First-principles data

r2SCAN meta-GGA gives HgVO2(PO4) (space group P21/c) an electron self-trapping energy of 0.54 eV and a depth of the self-trapped electron's level of 1.43 eV.
QSGW with the vertex gives chalcopyrite Ga0.5Al0.5As (space group No. 122) a band gap by QSGW with the vertex of 2.40 eV and a least direct gap by QSGW with the vertex of 2.40 eV.